DFT results

1. NbTaC(11-20) surface (P3m1), 7.8 Å thick: PET-MAD-S 1.6 (machine-learned potential) γ_surf 3.6 J m⁻²
2. rutile SnO2 (P42/mnm), (100) surface, 9.5 Å film: RPBE γ_surf 0.8 J m⁻²
3. Al2CuMg(001) surface (Cmcm), 3.5 Å thick: DFT-PBEsol γ_surf 1.6 J m⁻²
4. WTiSi4(010) surface (Amm2), 8.4 Å thick: DFT (r2SCAN) (remark: doubtful: it includes the strain energy of another functional's geometry) γ_surf 1.8 J m⁻²
5. GaInS3(010) surface (Cc), 6.7 Å thick: DFT-PBEsol γ_surf 0.4 J m⁻²
6. GaIn2Sb3(010) surface (Imm2), 13.5 Å thick: r2SCAN+rVV10 (remark: doubtful: it includes the strain energy of another functional's geometry) γ_surf 0.6 J m⁻²
7. Mg5Ge(10-10) surface (R32), 4.7 Å thick: DFT-PBEsol (remark: doubtful: it includes the strain energy of another functional's geometry) γ_surf 0.8 J m⁻²
8. MoTiN2(10-10) surface (P-3m1), 7.4 Å thick: DFT-PBEsol (remark: doubtful: it includes the strain energy of another functional's geometry) γ_surf 2.3 J m⁻²
9. rock-salt SrTe (Fm-3m), (110) surface, 7.0 Å film: PET-OMAD-S (machine-learned potential) γ_surf 0.6 J m⁻²
10. NiCoFe2(110) surface (P4/mmm), 8.1 Å thick: PET-OMat-S (machine-learned potential) γ_surf 2.0 J m⁻²
11. Ga3PAsSb(11-20) surface (P3m1), 6.1 Å thick: vdW-DF-cx (remark: doubtful: it includes the strain energy of another functional's geometry) γ_surf 0.7 J m⁻²
12. ScInAlN3 (P3m1), (11-20) surface, 4.7 Å film: DFT-PBEsol γ_surf 2.5 J m⁻²
13. W3GeSi5(010) surface (Cm), 4.6 Å thick: DFT-PBE (remark: doubtful: it includes the strain energy of another functional's geometry) γ_surf 2.1 J m⁻²
14. InAg3(10-10) surface (P-3m1), 5.2 Å thick: rev-vdW-DF2 (remark: doubtful: it includes the strain energy of another functional's geometry) γ_surf 0.7 J m⁻²
15. zinc-blende boron monophosphide(110) surface (F-43m), 6.4 Å thick: WC (remark: doubtful: it includes the strain energy of another functional's geometry) γ_surf 2.2 J m⁻²
16. InAg(11-20) surface (P-6m2), 6.4 Å thick: DFT (LDA) γ_surf 0.8 J m⁻²
17. MoHfN2(11-20) surface (P-6m2), 7.4 Å thick: DFT-PBEsol γ_surf 1.8 J m⁻²
18. YLa(11-20) surface (R3m), 7.4 Å thick: DFT (r2SCAN) γ_surf 0.9 J m⁻²
19. Sc2CSe(11-20) surface (R3m), 9.5 Å thick: DFT (r2SCAN) γ_surf 0.7 J m⁻²
20. hexagonal lithium zinc antimonide(10-10) surface, 3.9 Å thick: PET-MAD-S 1.6+D3(BJ) (machine-learned potential) γ_surf 1.0 J m⁻²
21. Ca4PSbO(100) surface (I4mm), 11.3 Å thick: MACE-MPA-0 (machine-learned potential) γ_surf 0.7 J m⁻²
22. PdPtGeSi(010) surface (P21/m), 7.2 Å thick: DFT-PBE (remark: doubtful: it includes the strain energy of another functional's geometry) γ_surf 1.2 J m⁻²
23. W2TiZrN2(010) surface (Amm2), 7.0 Å thick: DFT (r2SCAN) (remark: doubtful: it includes the strain energy of another functional's geometry) γ_surf 2.6 J m⁻²
24. Al3PAs2(010) surface (Imm2), 18.0 Å thick: DFT-PBE γ_surf 0.7 J m⁻²
25. cubic dipotassium hexabromoplatinate(111) surface, 5.8 Å thick: DFT (LDA) γ_surf 0.1 J m⁻²
26. B2 ScAg (Pm-3m), (110) surface, 14.4 Å film: DFT-PBE (remark: doubtful: it includes the strain energy of another functional's geometry) γ_surf 1.1 J m⁻²
27. Ga2ZrSc(110) surface (Pmmm), 7.2 Å thick: PET-OMat-S (machine-learned potential) γ_surf 1.2 J m⁻²
28. Zr3CN2(010) surface (Immm), 6.9 Å thick: DFT (r2SCAN) (remark: doubtful: it includes the strain energy of another functional's geometry) γ_surf 1.6 J m⁻²
29. B1 scandium monoantimonide(001) surface, 5.9 Å thick: DFT-PBEsol (remark: doubtful: it includes the strain energy of another functional's geometry) γ_surf 0.7 J m⁻²
30. fcc indium metal(001) surface, 12.0 Å thick: PET-OMat-S (machine-learned potential) γ_surf 0.3 J m⁻² [lab value: In (phase not stated): mean surface energy 0.674 J/m² (high temperature, printed temperature unit doubtful)]
31. Ru2NbTa(110) surface (P4/mmm), 8.6 Å thick: PET-MAD-S 1.6 (machine-learned potential) γ_surf 2.6 J m⁻²
32. Ta2TiC3 (Immm), (001) surface, 4.7 Å film: PET-MAD-S 1.6 (machine-learned potential) γ_surf 4.2 J m⁻²